Simulation summary

* monoclinic MnFe3Ni4 in P2/m, No. 10, neutral Fe vacancy (next to 3 Fe, 1 Mn and 8 Ni), pure-element reservoirs, 32-atom supercell: BEEF-vdW (remark: doubtful: it includes the strain energy of another functional's geometry) energy of formation 1.42 eV
* tetragonal Ti2MoGe2 in P4/mbm, No. 127: HSE12 calculated energy gap 0.00 eV
* Zn5S2SeTe2 in I-4m2, (100) surface, 6.1 Å film: HISS electron affinity χ 3.31 eV
* hexagonal BeHfSi in P63/mmc, No. 194, (11-20) slab, 9.2 Å thick: GGA-PBEsol surface formation energy 2.54 J/m²